Computed values

Fe₅Ir (space group Cmmm, no. 65), (100) surface plane, 4.0-Å-thick slab by DFT-PBEsol -> magnetization M 2.36 μB per atom
Mn₆Co₅Ge (space group Cmmm, no. 65), (010) surface plane, 6.0-Å-thick slab by DFT-r2SCAN -> magnetization M 2.61 μB per atom